{"formula": "ZnGa2Se2Te2", "sg": "P1", "xc": "r2SCAN", "average high-frequency dielectric constant": 7.929, "directionally averaged long-wavelength refractive index": 2.816}